Calculated properties

Within MACE-MPA-0 (machine-learned potential), rhombohedral InAlPBi [R3m, #160] is found to have a frequency of the lowest Γ-point optical mode (negative values denote imaginary frequencies) of 47.79 cm^-1.

Within PBE, MgTiO3 [Pm-3m] is found to have a frequency of the lowest Γ-point optical mode (negative values denote imaginary frequencies) of -249.8 cm^-1, an orientationally averaged electronic relative permittivity εr,∞ of 6.416, a directionally averaged long-wavelength refractive index of 2.533 and an extraordinary minus ordinary refractive index of 0.000. In experiments on MgTiO3 (geikielite (hexagonal), R-3), the refractive index is 2.19 (mean index).